Computed values

crystal	space group	case	functional	E_strained − E_unstrained [meV atom⁻¹]	mean in-plane stress (negative in compression) [GPa]
cubic Mg₂Si	-	under biaxial strain of -2.4% in the (001) plane, other dimensions fixed	r2SCAN+D3(BJ)	12.65	-4.168
AlBN₂	P4̄m2	under biaxial strain of +1.5% in the (001) plane	PET-MAD-S 1.6 (machine-learned potential)	5.618	7.287